First-principles data

[r²SCAN] InGaS3 (Cm), (010)-oriented surface, d_slab = 7.7 Å (remark: doubtful: it includes the strain energy of another functional's geometry): specific surface energy = 0.35 J m-2
[PW91] ZrPtSi (Pnma), (001)-oriented surface, d_slab = 15.2 Å (remark: doubtful: it includes the strain energy of another functional's geometry): specific surface energy = 2.41 J m-2
[PBEsol] ReTe2 (Pa-3), (001)-oriented surface, d_slab = 6.5 Å: specific surface energy = 0.29 J m-2
[PBEsol] SrCaH4 (Pmc21), (010) surface, 6.9 Å film: specific surface energy = 0.70 J m-2
[LDA] Li4AuCuSb2 (R3m), (11-20) surface, 11.3 Å film (remark: doubtful: it includes the strain energy of another functional's geometry): specific surface energy = 0.76 J m-2
[PET-OMat-S (machine-learned potential)] Cd3ZnS2Se2 (R3m), (11-20)-oriented surface, d_slab = 4.1 Å: specific surface energy = 0.20 J m-2
[PBEsol] rock-salt LuBi, (001)-oriented surface, d_slab = 12.4 Å (remark: doubtful: it includes the strain energy of another functional's geometry): specific surface energy = 0.59 J m-2
[PET-OMat-S (machine-learned potential)] body-centered cubic Nb, (110)-oriented surface, d_slab = 14.0 Å: specific surface energy = 1.98 J m-2 [experiment: Nb (Im-3m): mean surface energy 2.1 J/m² (high temperature, printed temperature unit doubtful)]
[LDA] Sn2Si3C2Ge3 (R3m), (11-20) surface, 5.6 Å film (remark: doubtful: it includes the strain energy of another functional's geometry): specific surface energy = 0.78 J m-2
[LDA] PtPd3Ni2Si3 (Amm2), (010)-oriented surface, d_slab = 10.6 Å (remark: doubtful: it includes the strain energy of another functional's geometry): specific surface energy = 2.46 J m-2
[PBE] HfZr2N3 (Immm), (001)-oriented surface, d_slab = 9.7 Å: specific surface energy = 2.44 J m-2
[PET-OMat-S (machine-learned potential)] Ni3In (Pm-3m), (111) surface, 8.6 Å film: specific surface energy = 1.28 J m-2
[MACE-MPA-0 (machine-learned potential)] NiAs-type SnCu (P63/mmc), (10-10)-oriented surface, d_slab = 10.7 Å: specific surface energy = 0.64 J m-2
[rigid-ion Morse (force field)] ordered Sn0.5Ge0.5O2 (P21/c), (001)-oriented surface, d_slab = 9.8 Å: specific surface energy = 2.06 J m-2
[EAM (force field)] Fe2Co (Fmmm), (010)-oriented surface, d_slab = 4.0 Å: specific surface energy = 1.68 J m-2
[LDA] WGeSi (I4mm), (110) surface, 9.2 Å film (remark: doubtful: it includes the strain energy of another functional's geometry): specific surface energy = 2.30 J m-2